With DFT-r2SCAN, we obtain for LiEu4B3N6 [Im-3m] a per-atom electron population of the occupied Eu(5d) states of 1.0, a Eu 5d-band center vs. E_F (occupied states) of -4.97 eV, a per-atom electron population of the occupied Eu(4f) states of 6.9, a Eu 4f-band center vs. E_F (occupied states) of -0.39 eV, a per-atom electron population of the occupied B(2p) states of 1.5 and a B 2p-band center vs. E_F (occupied states) of -5.85 eV.
Calculations on Hf4ZnC2Bi [P-6m2] with DFT-r2SCAN yield a per-atom electron population of the occupied Bi(6s) states of 1.7, a Bi 6s-band center vs. E_F (occupied states) of -12.00 eV, a per-atom electron population of the occupied Bi(6p) states of 3.4 and a Bi 6p-band center vs. E_F (occupied states) of -4.06 eV.
With DFT-r2SCAN, we obtain for Rb2Sr2UO6 [C2/m] a per-atom electron population of the occupied Rb(4p) states of 6.0, a Rb 4p-band center vs. VBM (occupied states) of -9.91 eV, a per-atom electron population of the occupied U(6d) states of 1.8, a U 6d-band center vs. VBM (occupied states) of -2.46 eV, a per-atom electron population of the occupied U(5f) states of 2.4 and a U 5f-band center vs. VBM (occupied states) of -1.31 eV.
With DFT-r2SCAN, we obtain for LuAg(SO4)2 [P21/m] a per-atom electron population of the occupied S(3p) states of 1.2, a S 3p-band center vs. VBM (occupied states) of -7.66 eV, a per-atom electron population of the occupied O(2p) states of 4.9 and an O 2p-band center vs. VBM (occupied states) of -4.37 eV.
Calculations on TiVSnC [P-3m1] with DFT-r2SCAN yield a per-atom electron population of the occupied Ti(3d) states of 2.8, a Ti 3d-band center vs. E_F (occupied states) of -2.68 eV, a per-atom electron population of the occupied V(3d) states of 3.9, a V 3d-band center vs. E_F (occupied states) of -2.56 eV, a per-atom electron population of the occupied Sn(5s) states of 1.4 and a Sn 5s-band center vs. E_F (occupied states) of -7.90 eV.
With DFT-r2SCAN, we obtain for PdPt8Cu2 [C2/m] a per-atom electron population of the occupied Pd(4d) states of 9.2, a Pd 4d-band center vs. E_F (occupied states) of -2.88 eV, a per-atom electron population of the occupied Pt(5d) states of 9.0, a Pt 5d-band center vs. E_F (occupied states) of -3.33 eV, a per-atom electron population of the occupied Cu(3d) states of 9.7 and a Cu 3d-band center vs. E_F (occupied states) of -2.28 eV.
With r2SCAN+rVV10, we obtain for CsKB2Br8 [P-3] a per-atom electron population of the occupied Cs(5p) states of 6.0, a Cs 5p-band center vs. VBM (occupied states) of -6.48 eV, a per-atom electron population of the occupied K(3p) states of 6.0, a K 3p-band center vs. VBM (occupied states) of -12.09 eV, a per-atom electron population of the occupied B(2p) states of 2.2 and a per-atom electron population of the occupied Br(4p) states of 5.3.
With r2SCAN+rVV10, we obtain for CsLi3Ca4Br12 [Im-3] a per-atom electron population of the occupied Cs(5p) states of 6.0, a Cs 5p-band center vs. VBM (occupied states) of -6.38 eV, a per-atom electron population of the occupied Br(4p) states of 5.8 and a Br 4p-band center vs. VBM (occupied states) of -1.19 eV.
Calculations on ZnGa5Al4 [I4] with DFT-r2SCAN yield a per-atom electron population of the occupied Al(3p) states of 2.0 and an Al 3p-band center vs. E_F (occupied states) of -4.01 eV.
With DFT-r2SCAN, we obtain for YOsB2 [Pnma] a per-atom electron population of the occupied Y(4d) states of 2.1, an Y 4d-band center vs. E_F (occupied states) of -3.03 eV, a per-atom electron population of the occupied Os(5d) states of 6.8, an Os 5d-band center vs. E_F (occupied states) of -3.15 eV, a per-atom electron population of the occupied B(2p) states of 2.5 and a B 2p-band center vs. E_F (occupied states) of -4.28 eV.
With r2SCAN+U, we obtain for Na2UMoO6 [P21/c] a per-atom electron population of the occupied U(6d) states of 1.8, a U 6d-band center vs. VBM (occupied states) of -4.96 eV, a per-atom electron population of the occupied U(5f) states of 2.4, a U 5f-band center vs. VBM (occupied states) of -3.57 eV, a per-atom electron population of the occupied Mo(4d) states of 3.7 and a Mo 4d-band center vs. VBM (occupied states) of -4.18 eV.
With DFT-r2SCAN, we obtain for K4Pa3Si4O17 [C2/m] a per-atom electron population of the occupied K(3p) states of 6.0, a K 3p-band center vs. VBM (occupied states) of -15.71 eV, a per-atom electron population of the occupied Pa(6d) states of 1.5, a Pa 6d-band center vs. VBM (occupied states) of -6.54 eV, a per-atom electron population of the occupied Pa(5f) states of 1.6 and a Pa 5f-band center vs. VBM (occupied states) of -4.35 eV.
Calculations on FeRh3Ir [P21/m] with DFT-r2SCAN yield a per-atom electron population of the occupied Fe(3d) states of 6.4, a Fe 3d-band center vs. E_F (occupied states) of -3.61 eV, a per-atom electron population of the occupied Rh(4d) states of 8.2, a Rh 4d-band center vs. E_F (occupied states) of -3.04 eV, a per-atom electron population of the occupied Ir(5d) states of 7.9 and an Ir 5d-band center vs. E_F (occupied states) of -3.61 eV.
Calculations on Ca3Cu3Ga8 [C2/m] with DFT-r2SCAN yield a per-atom electron population of the occupied Cu(3d) states of 9.7, a Cu 3d-band center vs. E_F (occupied states) of -3.34 eV, a per-atom electron population of the occupied Ga(4s) states of 1.2, a Ga 4s-band center vs. E_F (occupied states) of -6.34 eV, a per-atom electron population of the occupied Ga(4p) states of 2.4 and a Ga 4p-band center vs. E_F (occupied states) of -3.13 eV.
With DFT-r2SCAN, we obtain for Hf2NiSb [P21/m] a per-atom electron population of the occupied Sb(5p) states of 3.7 and a Sb 5p-band center vs. E_F (occupied states) of -4.03 eV.
Calculations on C10H10Br8N2Sn [P-1] with r2SCAN+rVV10 yield a per-atom electron population of the occupied N(2p) states of 3.5, a N 2p-band center vs. VBM (occupied states) of -7.39 eV, a per-atom electron population of the occupied H(1s) states of 0.6, a H 1s-band center vs. VBM (occupied states) of -6.43 eV, a per-atom electron population of the occupied Sn(5s) states of 1.2 and a Sn 5s-band center vs. VBM (occupied states) of -7.26 eV.